Calculated properties

Calculations on Cu2ZrTe2S (C2/m) with r²SCAN yield a formation energy of -0.7 eV/atom.

Calculations on Ba5Os2O9Br2 (P63/mmc) with r²SCAN yield a formation energy of -2.4 eV/atom.

Calculations on the europium osmium oxide Eu6OsO12 (R-3) with r²SCAN yield a formation energy of -2.8 eV/atom.

With r²SCAN, we obtain for HfMn4Al (F-43m) a formation energy of -0.1 eV/atom.

With r2SCAN+U, we obtain for Sr2GdCu2RuO8 (P4/mmm) a formation energy of -2.2 eV/atom.

Calculations on ordered ScMg1.5Zn1.5 (Pm) with r²SCAN yield a formation energy of -0.2 eV/atom.

With r2SCAN+rVV10, we obtain for ordered LiSr0.5Ca0.5Br3 (R3) a formation energy of -2.1 eV/atom.

With r2SCAN+rVV10, we obtain for LiMn3S4F2 (P-3m1) a formation energy of -1.5 eV/atom.